Formula; Symmetry; System; Method; Remark; Result
LaBrI2; -; selenium at the bromine position (Se_Br) in a sheet, substituted fraction x = 1/8; HISS; -; valence band maximum below the vacuum level 7.25 eV
VZn2AcN4; #121; -; GGA-PBEsol; -; "C13 113.1 GPa; C33 149.1 GPa; C44 54.04 GPa; VRH Poisson's ratio 0.341; polycrystalline P-wave velocity 5.360 km/s; aggregate shear-wave velocity VS 2.631 km/s"
AlV15; #221; neutral vanadium-site vacancy (v_V) (site 3 of 4), Al-rich limit, 32-atom supercell; r²SCAN; doubtful; E_form 2.77 eV
CdMgSe2; #122; -; GGA-PBEsol; -; bulk modulus B0 49 GPa